Simulation summary

PBEsol predicts that the band of the O-H stretch of hydrogen-bonded OH bonded to Si (one mode per cell) at the reacting site before the step O-HfCl3* + NH3 → O-HfCl2(NH2)* + HCl (earlier: HfCl4 binds at O-H and loses Cl as HCl) on hydroxylated (101) face of α-cristobalite SiO2 with 4.9 OH nm⁻² present as single silanols (1.6 nm² cell) (remark: not checked against measurements) has an infrared intensity I_⊥ (per cell, field perpendicular to the surface plane) of 140 km/mol.